First-principles data

r²SCAN gives BiLa7Rb24Sb16O48 (P-3m1, trigonal) a formation energy of -2.1 eV/atom.

r²SCAN predicts that Cu2BeGeSe4 (I-4) has a formation energy of -0.5 eV/atom.

r²SCAN predicts that ZrCd7Ag16Si8O32 (P1, triclinic) has a formation energy of -1.6 eV/atom.

r2SCAN+U predicts that Ba2GdMoO6 (C2/m) has a formation energy of -3.0 eV/atom.

r²SCAN gives GaCrCo2 (Fm-3m, cubic) a formation energy of -0.1 eV/atom.

r2SCAN+rVV10 gives Na2BeSe2 (Ibam) a formation energy of -1.2 eV/atom.

r2SCAN+rVV10 predicts that Pd3Bi2S2 (C2/m) has a formation energy of -0.4 eV/atom.

r2SCAN+rVV10 predicts that Ca3ZnO (Pm-3m) has a formation energy of -1.4 eV/atom.

r2SCAN+rVV10 gives Li2TeS3 (P21/c, monoclinic) a formation energy of -0.8 eV/atom.

r2SCANh predicts that Ga7ScAg16B8S32 (I-4, tetragonal) has a formation energy of -0.6 eV/atom.

r²SCAN gives Zn7Ta8MoO28 (P1) a formation energy of -2.5 eV/atom.

r2SCAN+rVV10 predicts that yttrium trinitrate (P21/c, monoclinic) has a formation energy of -1.1 eV/atom.

r²SCAN gives Pr3Cu4Si4 (Immm) a formation energy of -0.6 eV/atom.

r²SCAN gives IrRu3 (Fm-3m, cubic) a formation energy of 0.5 eV/atom.

r²SCAN gives Ta2Sm2O7Cl2 (C2/m, monoclinic) a formation energy of -3.3 eV/atom.

r²SCAN predicts that L12 trinickel silicide has a formation energy of -0.4 eV/atom. Measurements on it find a formation enthalpy of -35.5 kcal/mol, or -0.385 eV/atom (298 K).